Calculated properties

Formula  Space group  Theory  Result
Cr4VTe8  P-3m1  r2SCAN+rVV10  sizes of spin moments (with spin-orbit coupling, V) 2.00 μB; sizes of spin moments (with spin-orbit coupling, Te) 0.19 μB; net spin moment (with spin-orbit coupling) 13.56 μB per formula unit
NaLa2NpO6  P21/c  r2SCAN+U  sizes of spin moments (with spin-orbit coupling, Np) 1.66 μB; net spin moment (with spin-orbit coupling) 1.89 μB per formula unit